DFT results

La4Sb2AsS (P2/m) was studied in r2SCAN+rVV10, where its C46 equals 19.4 GPa.
orthorhombic N4 Nb1 Y3 (Cmmm, No. 65) was studied in HSE06, where its calculated E_gap equals 0.00 eV.
rhombohedral Al1 Mg3 Pd4 Y16 (R3m, No. 160) was studied in r2SCAN, where its Y 4d projected DOS at the Fermi level (states/eV per Y atom) equals 1.05, its Pd 4d projected DOS at the Fermi level (states/eV per Pd atom) equals 0.11 and its Al 3p projected DOS at the Fermi level (states/eV per Al atom) equals 0.41.
cubic Ru7 Sb6 Yb4 (Im-3m, No. 229) was studied in r2SCAN, where its DOS(EF) equals 0.88 per eV per atom.
Within r2SCAN+rVV10 shifted to the HSE06 gap, orthorhombic Ag1 Cl2 Fr1 (Cmcm, No. 63) is found to have a refractive index in the long-wavelength limit of 1.82, an optical dielectric constant of 3.31, a refractive index at 589 nm of 1.85, an optical anisotropy Δn in the long-wavelength limit of 0.010, a Δn(589 nm) of 0.009 and an Abbe coefficient of 35.
orthorhombic Ni1 Pt2 Rh1 (Cmmm, No. 65) was studied in r2SCAN, where its formation energy equals -0.09 eV/atom.
CoC2N4H2 (Pnnm) was studied in r2SCAN, where its average Co Bader charge equals 1.37 e, its average C Bader charge equals 1.71 e, its average N Bader charge equals -1.42 e and its average H Bader charge equals 0.44 e.
tetragonal Ir4 Nb4 Ru5 (I4/m, No. 87) was studied in r2SCAN, where its avg. Bader vol. (Nb) equals 12.3 Å^3, its avg. Bader vol. (Ru) equals 15.3 Å^3 and its avg. Bader vol. (Ir) equals 17.3 Å^3.